Computed values

formula, space group, method, ΔEf [eV atom⁻¹]
CaInCl3, Cmcm, MACE-MPA-0 (machine-learned potential), -1.89